Crystal, Space group, System, Method, Remark, Total magnetic moment per atom [Bohr magnetons per atom]
TaFeGe, P63mc, "(11-20) surface, 8.1 Å film", DFT-PBEsol, doubtful, 0.26
L21 AlMnRh₂, -, -, DFT-PBEsol, -, 1.01
cubic Ga₄Mn₇NiV₄, "P-43m, cubic", -, BEEF-vdW, doubtful, 0.51
tetragonal Ba₂MnO₂S₄Sr, "I4/mmm, tetragonal", -, hybrid DFT (HSE06), -, 0.10
orthorhombic CdO₃V, "Pnma, orthorhombic", "(100)-oriented surface, 21.4 Å film", DFT-PBEsol, -, 0.20
trigonal Fe₅Sn, "P-3m1, trigonal", -, SOGGA, -, 1.97
tetragonal Cr₂O₆Re, "P4₂/mnm, tetragonal", "(001)-oriented surface, 9.0 Å film", DFT (r2SCAN), -, 0.78
cubic CoMn₂V, "Fm-3m, cubic", "(110)-oriented surface, 6.0 Å film", DFT (LDA), doubtful, 1.31
double perovskite CrNbO₆Sr₂, -, -, DFT (r2SCAN), not the ground state, 0.30
tetragonal BaFeSi₃, "I4mm, tetragonal", "(100)-oriented surface, 12.7 Å film", DFT-PBEsol, doubtful, 0.11
BaTaRhO6, P312, "(11-20) surface, 10.5 Å film", hybrid DFT (HSE06), -, 0.11
NpIrSn, P-62m, -, DFT-PBEsol, -, 1.11